DFT results

Co2AlGe2 (space group P-3m1), lattice fixed to that of Co2AlSi2 by r2SCAN meta-GGA => phonon-limited basal-plane resistivity at 300 K 7.972 micro-ohm cm, 300 K lattice-scattering resistivity along c 11.40 micro-ohm cm, λ 0.170, mean free path of electrons at 300 K 17.66 nm
ScNi2Si (space group P63/mmc) by r2SCAN meta-GGA => phonon-limited basal-plane resistivity at 300 K 10.44 micro-ohm cm, 300 K lattice-scattering resistivity along c 34.21 micro-ohm cm, λ 0.285, mean free path of electrons at 300 K 9.404 nm
TiMoP2 (space group P-3m1) by r2SCAN meta-GGA (remark: doubtful) => phonon-limited basal-plane resistivity at 300 K 42.01 micro-ohm cm, 300 K lattice-scattering resistivity along c 51.07 micro-ohm cm, λ 0.515, mean free path of electrons at 300 K 4.468 nm
fcc Au, uniaxial [001] strain of -1.5% by DFT (PBEsol) (remark: doubtful: the k-mesh, or the interpolation on it, may be too coarse) => phonon-limited basal-plane resistivity at 300 K 2.408 micro-ohm cm, 300 K lattice-scattering resistivity along c 2.392 micro-ohm cm, λ 0.168, mean free path of electrons at 300 K 36.24 nm; vs experimental value: unstrained Au (Fm-3m): resistivity = 2.19 μΩ cm (293 K), resistivity = 2.22 μΩ cm (293 K), electron–phonon coupling constant = 0.13 (femtosecond pump-probe reflectivity)